We ran r2SCAN+D4 on Bi₂AgF₁₂ [P-1] and found that its D_calc is 5.70 g/cm³ and its signed distance to the hull of all other phases (positive above) is -15 meV per atom.
When NiPuC₂ [Amm2] is calculated with r2SCAN, the D_calc is 10.69 g/cm³, the signed distance to the hull of all other phases (positive above) is -12 meV per atom, the cohesion energy is 6.01 eV per atom and the DOS at E_F is 0.46 per eV per atom.
We ran r2SCAN+U on Mo₈TiSc₇Ba₁₆O₄₈ [Fmm2] and found that its D_calc is 6.19 g/cm³ and its signed distance to the hull of all other phases (positive above) is 0 meV per atom.
We ran r2SCAN on Hf₆ScN [C2/c] and found that its D_calc is 11.64 g/cm³, its signed distance to the hull of all other phases (positive above) is 35 meV per atom, its cohesion energy is 6.39 eV per atom and its DOS at E_F is 0.69 per eV per atom.
We ran r2SCAN on TaSmO₄ [C2/c] and found that its D_calc is 8.51 g/cm³ and its signed distance to the hull of all other phases (positive above) is -65 meV per atom. Experimentally, it has a density of 8.55 g/cm³ (X-ray diffraction).
We ran r2SCAN on BaRhGe3 [I4mm] and found that its D_calc is 7.17 g/cm³, its signed distance to the hull of all other phases (positive above) is 11 meV per atom, its cohesion energy is 4.41 eV per atom and its DOS at E_F is 0.35 per eV per atom.
When V₄SnO₁₂ [C2] is calculated with r2SCAN+U, the D_calc is 3.41 g/cm³ and the signed distance to the hull of all other phases (positive above) is 40 meV per atom.
We ran r2SCAN on Ag2CdSiTe3Se [Cm] and found that its D_calc is 5.66 g/cm³, its signed distance to the hull of all other phases (positive above) is 36 meV per atom and its cohesion energy is 2.87 eV per atom.
When ZnBeTe2 [P-4m2] is calculated with r2SCAN, the D_calc is 5.36 g/cm³, the signed distance to the hull of all other phases (positive above) is 19 meV per atom and the cohesion energy is 2.95 eV per atom.
When Ta₄BaO₆ [P4/mmm] is calculated with r2SCAN, the D_calc is 11.11 g/cm³, the signed distance to the hull of all other phases (positive above) is 18 meV per atom, the cohesion energy is 7.26 eV per atom and the DOS at E_F is 0.17 per eV per atom.
When Ni₂FeCa₄C₅ [C2/m] is calculated with r2SCAN+rVV10, the D_calc is 3.46 g/cm³, the signed distance to the hull of all other phases (positive above) is 30 meV per atom and the cohesion energy is 5.39 eV per atom.
We ran r2SCAN on Zn₃P₂S₈ [C2] and found that its D_calc is 2.93 g/cm³, its signed distance to the hull of all other phases (positive above) is 114 meV per atom and its cohesion energy is 3.15 eV per atom.
When Bi₂HgAc [P4/nmm] is calculated with r2SCAN+rVV10, the D_calc is 11.34 g/cm³, the signed distance to the hull of all other phases (positive above) is 12 meV per atom, the cohesion energy is 3.05 eV per atom and the DOS at E_F is 0.55 per eV per atom.
When La7RhTi8Sb8O48 [P312] is calculated with r2SCANh, the D_calc is 5.67 g/cm³ and the signed distance to the hull of all other phases (positive above) is 47 meV per atom.
When Zr5In2C3 [R-3m] is calculated with r2SCAN, the D_calc is 6.91 g/cm³, the signed distance to the hull of all other phases (positive above) is 0 meV per atom, the cohesion energy is 6.49 eV per atom and the DOS at E_F is 0.24 per eV per atom.
When Cu₃MgSc₂ [P4/mmm] is calculated with r2SCAN, the D_calc is 5.13 g/cm³, the signed distance to the hull of all other phases (positive above) is 32 meV per atom, the cohesion energy is 3.77 eV per atom and the DOS at E_F is 0.62 per eV per atom.
When Cr₄Mo₅ [I4/mmm] is calculated with LDA, the D_calc is 9.52 g/cm³, the signed distance to the hull of all other phases (positive above) is 111 meV per atom and the DOS at E_F is 0.66 per eV per atom.
We ran r2SCAN on Hf₃Sc₄O₁₂ [P-1] and found that its D_calc is 6.83 g/cm³, its signed distance to the hull of all other phases (positive above) is 15 meV per atom and its cohesion energy is 7.46 eV per atom.
When PrNaF₄ [P1] is calculated with r2SCAN+rVV10, the D_calc is 5.01 g/cm³ and the signed distance to the hull of all other phases (positive above) is -4 meV per atom.
We ran r2SCAN on AlNi₂₀B₁₄ [Fm-3m] and found that its D_calc is 7.59 g/cm³, its signed distance to the hull of all other phases (positive above) is 32 meV per atom, its cohesion energy is 5.52 eV per atom and its DOS at E_F is 0.62 per eV per atom.
When CuSb [Pmma] is calculated with r2SCAN+rVV10, the D_calc is 7.55 g/cm³, the signed distance to the hull of all other phases (positive above) is 76 meV per atom, the cohesion energy is 3.37 eV per atom and the DOS at E_F is 0.28 per eV per atom.
When NiPrGe₃ [Cmmm] is calculated with r2SCAN, the D_calc is 7.32 g/cm³, the signed distance to the hull of all other phases (positive above) is 5 meV per atom and the DOS at E_F is 0.27 per eV per atom.
We ran r2SCAN+rVV10 on famatinite-type Cu₃AsSe₄ and found that its D_calc is 5.72 g/cm³, its signed distance to the hull of all other phases (positive above) is -6 meV per atom, its cohesion energy is 3.46 eV per atom and its DOS at E_F is 0.23 per eV per atom. Measurements on it find a density of 5.61 g/cm³.
We ran r2SCAN on Ba₆Ge₂O [P2₁/c] and found that its D_calc is 4.80 g/cm³, its signed distance to the hull of all other phases (positive above) is 59 meV per atom and its cohesion energy is 3.53 eV per atom.